{"compound": "clean Ru(0001)", "system": "surface Ru atom (bonded to 9 Ru, and to O of the adsorbate; level with the adsorbate-free surface's top heavy atom; one of 3 alike) beside the adsorbed product of the step H2O → OH* + H* (H2O dissociates at a bond to H), 0.99 nm⁻² coverage", "method": "r2SCAN ΔSCF on r2SCAN+rVV10 geometries", "remark": "the product may have lower forms", "Ru 3d5/2 BE (vs. EF, one-point calibration to experiment) [eV]": 279.78, "binding energy offset of the ruthenium 3d5/2 photoemission peak from the substrate's own peak [eV]": -0.21, "ΔBE_initial(Ru 3d5/2) vs. substrate peak [eV]": -0.14, "Ru 3d5/2 core-level shift from the substrate line (final-state part only) [eV]": -0.07}